Calculated properties

| crystal | system | theory | smallest Hf bond length, lower-energy domain [Å] | AIM charge of Hf (Bader partitioning) in the domain of lowest energy [e] |
|---|---|---|---|---|
| magnesium–hafnium pair on the aluminum sublattice at the 180-degree (213̄0) domain wall in wurtzite-type AlN | an IDB* with a kink every 2½ cells, whose step moves those kinks, charge 0, defect at (0.333, 0.667, 0) and (-0.667, -0.333, 0) of the non-polar parent's cell, one defect per 82 Å² of wall | r²SCAN+rVV10 | 1.97 | 2.32 |